Computed values

*NH$_{3}$ → *NH$_{2}$ + *H on the Hf/N-terminated HfN(100) facet | harmonic transition-state theory on rev-vdW-DF2 (remark: this method missed its lab check on barriers; the program warned about an electronic state) | log10 of the forward rate constant in s⁻¹ at 200 °C: 2.7 | log10 of the forward rate constant in s⁻¹ at 300 °C: 4.3 | log10 of the forward rate constant in s⁻¹ at 400 °C: 5.4 | log10(k$_{rev}$/s⁻¹) at 300 °C, per site at unit coverages: 0.3 | log10 of the reactive sticking probability at 300 °C: -2.0